Simulation summary

formula & space group & case & method & remark & result \\
\hline
ZrRuNiIn & #216 & vanadium on the Zr site, 1/8 substitution & DFT-r2SCAN & - & density of states within about 0.4 eV of the Fermi level 0.702 states/eV per atom \\
Hf$_{2}$Te$_{3}$Se$_{5}$ & #6 & - & HISS & - & density of states within about 0.4 eV of the Fermi level 0.074 states/eV per atom; energy of mixing from HfTe4 and HfSe4 in the P4/mcc structure 3.413 meV/atom \\
SrPdGe$_{3}$ & #107 & neutral Xe interstitial, 25-atom host supercell & r²SCAN+D3(BJ)+SOC & - & density of states within about 0.4 eV of the Fermi level 0.290 states/eV per atom \\
ScTe & #194 & (11$\bar{2}$0) slab, 8.1-Å-thick slab & DFT-PBEsol & - & density of states within about 0.4 eV of the Fermi level 0.907 states/eV per atom \\
Zr$_{3}$NbO & #221 & - & r²SCAN+SOC & - & density of states within about 0.4 eV of the Fermi level 0.773 states/eV per atom \\
ZrRh$_{5}$Si & #123 & Ag on the Rh site (11-fold site), 1/20 substitution & DFT-PBEsol & - & density of states within about 0.4 eV of the Fermi level 0.842 states/eV per atom \\
MgPt2In & I4/mmm & neutral Mg vacancy, 32-atom cell & DFT-r2SCAN & - & density of states within about 0.4 eV of the Fermi level 0.265 states/eV per atom \\
Mn$_{2}$Rh$_{6}$B & #225 & - & DFT-r2SCAN & - & density of states within about 0.4 eV of the Fermi level 0.966 states/eV per atom; spin polarisation near the Fermi level 29.55 %; largest spin moment on one atom 4.145 μB \\
MoIr$_{3}$ & #194 & - & DFT (LDA) & - & density of states within about 0.4 eV of the Fermi level 0.637 states/eV per atom \\
Y$_{2}$GaAu & #38 & - & DFT-HSE06 & - & density of states within about 0.4 eV of the Fermi level 0.518 states/eV per atom \\
MgZrRhNi & #216 & - & optB88-vdW & - & density of states within about 0.4 eV of the Fermi level 0.676 states/eV per atom \\
Ru$_{3}$Pt$_{2}$ & #139 & - & vdW-DF3-opt1 & - & density of states within about 0.4 eV of the Fermi level 1.105 states/eV per atom \\
Au5Ag6Ga & Immm & - & DFT-HSE06 & - & density of states within about 0.4 eV of the Fermi level 0.227 states/eV per atom \\
ScCoSn4 & Fmmm & - & WC & - & density of states within about 0.4 eV of the Fermi level 0.541 states/eV per atom \\
PtBiAs & #198 & - & TPSS & - & density of states within about 0.4 eV of the Fermi level 0.265 states/eV per atom \\
HfRhCuZn & F-43m & Nb substituting for Hf, 1 in 8 & r²SCAN+D3(BJ)+SOC & - & density of states within about 0.4 eV of the Fermi level 0.609 states/eV per atom \\
Ta2W3S8Se2 & P1 & Sb substituting for Ta (site 2 of 2), 1 in 4 & rVV10 & doubtful: the average over energy may be far from the value at the Fermi level itself, and can even change the other way & density of states within about 0.4 eV of the Fermi level 0.272 states/eV per atom \\
In$_{3}$Ga$_{3}$Se$_{8}$ & #166 & Cl on the Se site (next to 2 Ga and 2 In), 1/16 substitution & r²SCAN+D3(BJ)-ATM+SOC & - & density of states within about 0.4 eV of the Fermi level 0.298 states/eV per atom \\
AlB2-type YSi$_{2}$ & - & Ir on the Si site, dopant: Ir, 2.08% & DFT-r2SCAN & - & density of states within about 0.4 eV of the Fermi level 0.451 states/eV per atom \\
Ru2NiAg & Cmmm & Ir substituting for Ru, 1 in 18 & SG4 & - & density of states within about 0.4 eV of the Fermi level 1.441 states/eV per atom \\
SrLaTi$_{2}$O$_{6}$ & #31 & - & PBEsol+U & - & density of states within about 0.4 eV of the Fermi level 0.305 states/eV per atom \\
Ta$_{3}$V$_{2}$Re$_{6}$Si & #65 & - & DFT-r2SCAN & - & density of states within about 0.4 eV of the Fermi level 0.392 states/eV per atom; energy of mixing from V5Re6Si and Ta5Re6Si in the Cmmm structure 37.75 meV/atom \\
CaNiCuSi2 & I-4m2 & neutral Ca vacancy, 25-atom cell & DFT (LDA) & - & density of states within about 0.4 eV of the Fermi level 0.507 states/eV per atom \\
Hf$_{4}$SnC$_{2}$Se & #187 & S on the Se site, 1/4 substitution & DFT-PBEsol & - & density of states within about 0.4 eV of the Fermi level 0.287 states/eV per atom \\